YAlN2 (R-3m) | PBEsol | elastic constant C13: 97.39 GPa | elastic constant C33: 419.3 GPa | elastic constant C44: 107.8 GPa | Poisson's ratio (Hill average): 0.282 | longitudinal speed of sound in a polycrystal: 7.934 km/s | transverse speed of sound in a polycrystal: 4.372 km/s